First-principles data

At the OFR2 level, RuPdGeSi (Pmn2₁, no. 31) (remark: doubtful: it includes the strain energy of another functional's geometry) shows a formation energy of -0.5 eV per atom.
At the hybrid DFT (HSE06) level, MgRuNiAl (F4̄3m, no. 216) (remark: doubtful: it includes the strain energy of another functional's geometry) shows a formation energy of -0.5 eV per atom.
At the PET-OMat-S (machine-learned potential) level, CoPdSb2 (P-3m1) shows a formation energy of -0.3 eV per atom.
At the rVV10 level, a free-standing 2D crystal of MnCoSe₂ (P4̄m2, no. 115) (1 layer) (remark: doubtful) shows a formation energy of -0.2 eV per atom.
At the DFT (r2SCAN) level, CsKLiAlH6 (F-43m) shows a formation energy of -0.3 eV per atom.
At the SOGGA level, YBiV2O8 (I-4m2) (remark: doubtful: it includes the strain energy of another functional's geometry) shows a formation energy of -2.5 eV per atom.
According to PET-OMat-S (machine-learned potential), HoTiGe (P4/nmm) has a formation energy of -0.7 eV per atom.
At the hybrid DFT (HSE06) level, Sr₄PbS₅ (I4/m, no. 87) shows a formation energy of -2.0 eV per atom.
According to DFT (PBEsol), Pb8Te (I4/mmm) has a formation energy of 0.0 eV per atom.
According to DFT (LDA), beta-strontium orthosilicate (P2₁/c, no. 14) (remark: doubtful: it includes the strain energy of another functional's geometry) has a formation energy of -3.4 eV per atom. In the lab, it shows a formation enthalpy of -2329 kJ/mol (monoclinic).
According to TM, Zr₂TiGaC (Cmcm, no. 63) (remark: doubtful: it includes the strain energy of another functional's geometry) has a formation energy of -0.7 eV per atom.
According to MACE-MPA-0 (machine-learned potential), Rb₈Pt₂As₃P (Cm, no. 8) has a formation energy of -0.4 eV per atom.
According to AM05, Cu₂Fe₂Co₂Sn₃Ge (Pmm2, no. 25) (remark: doubtful: it includes the strain energy of another functional's geometry) has a formation energy of -0.1 eV per atom.
According to vdW-DF3-opt1, Au₃Ag₂In (P6̄m2, no. 187) (remark: doubtful: it includes the strain energy of another functional's geometry) has a formation energy of 0.0 eV per atom.
According to AM05, CaYNi₂As₂ (P3̄m1, no. 164) has a formation energy of -1.0 eV per atom.
According to r2SCAN+D3(BJ)-ATM+SOC, BaAg₂InSe₄ (I4̄2m, no. 121) (remark: doubtful: it includes the strain energy of another functional's geometry) has a formation energy of -0.9 eV per atom.
According to hybrid DFT (HSE06), CuAgAl₂S₂Te₂ (P1, no. 1) has a formation energy of -0.7 eV per atom.
According to DFT (r2SCAN), W2S2TeSe (Imm2) (remark: doubtful: it includes the strain energy of another functional's geometry) has a formation energy of -0.6 eV per atom.
At the PET-MAD-S 1.6+D3(BJ) (machine-learned potential) level, a free-standing 2D crystal of MgSnAt₄ (C2/m, no. 12) (1 layer) shows a formation energy of -0.7 eV per atom.
At the MACE-MPA-0 (machine-learned potential) level, Ag₄Cu (R3̄m, no. 166) shows a formation energy of 0.1 eV per atom.
According to DFT (LDA), TaWS₄ (Pmma, no. 51) has a formation energy of -1.1 eV per atom.
At the vdW-DF-cx level, HfPd₈Al₂ (Immm, no. 71) (remark: doubtful: it includes the strain energy of another functional's geometry) shows a formation energy of -0.7 eV per atom.
According to DFT (r2SCAN), AlGa₂N₃ (Cmc2₁, no. 36) has a formation energy of -1.0 eV per atom.
At the DFT (PBEsol) level, Ca2Ag2Al3Ga3 (C2) shows a formation energy of -0.4 eV per atom.
At the optPBE-vdW level, LaCrCl₂F₄ (I4/mmm, no. 139) shows a formation energy of -3.0 eV per atom.
At the SCAN+rVV10 level, TiTaB₃ (Cmcm, no. 63) (remark: doubtful: it includes the strain energy of another functional's geometry) shows a formation energy of -1.0 eV per atom.
According to TM, Ti₃W₅O₁₆ (P1, no. 1) (remark: doubtful: it includes the strain energy of another functional's geometry) has a formation energy of -2.2 eV per atom.
According to PET-OMat-S (machine-learned potential), Ta₃NbV (C2/m, no. 12) has a formation energy of 0.0 eV per atom.
At the DFT (PBEsol) level, La₄P₄SeS₃ (Pmn2₁, no. 31) shows a formation energy of -1.7 eV per atom.
According to hybrid DFT (HSE06), Sc₃NiGa₃Ge₂ (P6̄2m, no. 189) (remark: doubtful: it includes the strain energy of another functional's geometry) has a formation energy of -0.8 eV per atom.
According to DFT (r2SCAN), AuSnAs (C2) has a formation energy of -0.1 eV per atom.
At the DFT (r2SCAN) level, Au₃Cu₂ (C2/m, no. 12) shows a formation energy of 0.0 eV per atom.